Computed values

1. Ba2 Hf1 S4 in P2_1/m: r2SCAN+rVV10 shear modulus 10.5 GPa, Young's modulus 28.4 GPa, Poisson ratio 0.35, density 4.64 g/cm³, hydrostatic bulk modulus 30.7 GPa, universal anisotropy index 10
2. Bi1 Ca2 Ni1 O6 in P2_1/m: r2SCAN+U shear modulus 50.7 GPa, Young's modulus 135 GPa, Poisson ratio 0.33, density 6.03 g/cm³, hydrostatic bulk modulus 130 GPa, universal anisotropy index 1.1
3. Bi1 Ga2 S4 in P4/nnc: DFT-r2SCAN shear modulus 19.9 GPa, Young's modulus 47.1 GPa, Poisson ratio 0.18, density 4.53 g/cm³, hydrostatic bulk modulus 23.3 GPa, universal anisotropy index 1.1
4. Ga2 La1 Pt2 Sc1 in P-3m1: DFT-r2SCAN shear modulus 32.1 GPa, Young's modulus 87.8 GPa, Poisson ratio 0.37, density 9.90 g/cm³, hydrostatic bulk modulus 106 GPa, universal anisotropy index 1.5
5. La2 Pt5 Si1 in Imm2: DFT-r2SCAN shear modulus 21.0 GPa, Young's modulus 59.5 GPa, Poisson ratio 0.42, density 12.5 g/cm³, hydrostatic bulk modulus 123 GPa, universal anisotropy index 10
6. β-CsBiS2: r2SCAN+rVV10 shear modulus 10.5 GPa, Young's modulus 27.1 GPa, Poisson ratio 0.29, density 5.07 g/cm³, hydrostatic bulk modulus 20.7 GPa, universal anisotropy index 0.84
7. Ag1 Mo6 Se8 in R-3: DFT-r2SCAN shear modulus 12.2 GPa, Young's modulus 34.0 GPa, Poisson ratio 0.39, density 6.93 g/cm³, hydrostatic bulk modulus 47.5 GPa, universal anisotropy index 12
8. CuAlCl4 in P-42c: DFT-r2SCAN shear modulus 7.9 GPa, Young's modulus 20.1 GPa, Poisson ratio 0.28, density 2.61 g/cm³, hydrostatic bulk modulus 13.7 GPa, universal anisotropy index 1.4
9. Bi in Cmmm: r2SCAN+rVV10 shear modulus 18.1 GPa, Young's modulus 47.3 GPa, Poisson ratio 0.31, density 10.2 g/cm³, hydrostatic bulk modulus 38.7 GPa, universal anisotropy index 7.1 [observed: Bi (R-3m): shear modulus = 12 GPa (static), Young's modulus = 32 GPa (in tension), Poisson's ratio = 0.33 (isotropic), bulk modulus = 31.5 GPa (298 K, isothermal); Bi (native bismuth, R-3m): density = 9.8 g/cm³]
10. Sc8CSe4S3 in R-3m: DFT-r2SCAN shear modulus 67.0 GPa, Young's modulus 164 GPa, Poisson ratio 0.22, density 4.42 g/cm³, hydrostatic bulk modulus 99.5 GPa, universal anisotropy index 0.29
11. Au1 Se5 Y6 in C2/m: DFT-r2SCAN shear modulus 43.8 GPa, Young's modulus 109 GPa, Poisson ratio 0.25, density 6.35 g/cm³, hydrostatic bulk modulus 71.5 GPa, universal anisotropy index 0.96
12. CuZnP2O7 in P-1: DFT-r2SCAN shear modulus 53.4 GPa, Young's modulus 141 GPa, Poisson ratio 0.31, density 4.23 g/cm³, hydrostatic bulk modulus 115 GPa, universal anisotropy index 1.2
13. B2 Co1 Cr2 in P4/mbm: DFT-r2SCAN shear modulus 179 GPa, Young's modulus 436 GPa, Poisson ratio 0.21, density 6.84 g/cm³, hydrostatic bulk modulus 253 GPa, universal anisotropy index 0.52
14. Fe1 La2 Mn3 Si4 in P-4m2: DFT-r2SCAN shear modulus 73.5 GPa, Young's modulus 174 GPa, Poisson ratio 0.18, density 5.65 g/cm³, hydrostatic bulk modulus 91.4 GPa, universal anisotropy index 0.21
15. Hf1 O4 V1 in C2/m: r2SCAN+U shear modulus 53.1 GPa, Young's modulus 143 GPa, Poisson ratio 0.34, density 6.25 g/cm³, hydrostatic bulk modulus 147 GPa, universal anisotropy index 1.4
16. Ag2 Ca6 Zn1 in Fmmm: DFT-r2SCAN shear modulus 14.6 GPa, Young's modulus 37.2 GPa, Poisson ratio 0.27, density 3.14 g/cm³, hydrostatic bulk modulus 27.4 GPa, universal anisotropy index 0.03